First-principles data

formula  space group  method  mean electron effective mass [electron masses]
zirconium(IV) oxide  No. 137  PBEsol+SOC  0.76